How well do first-principles methods describe 2H-PbI2 (P-3m1)?

Bulk modulus. Calculations give 14 GPa with r2SCAN+rVV10. In the lab it is 15.3 GPa.